[r²SCAN (VASP, relaxed)] Se for Ge in plane 5 (site 4, with 3 Ge and 1 Si as neighbours) at a contact of amorphous Ti0.33(Si,Ge)0.67 on Si0.5Ge0.5, sample 4: E_seg relative to the bulk = -0.309 eV, n-SBH change = -0.261 eV, volume increase due to the dopant = 7.27 Å3
[r²SCAN (VASP, on a learned potential's structure)] Si(110)/SiO₂ interface model C at -3.0% strain with P migrating along NH-Si(IV)-O around site 30 (NH in place of one O, Si-O-Si angles 156° and 147°): formation energy referenced to the atom in crystalline Si = 4.01 eV, energy change ΔE of the diffusion jump = 0.477 eV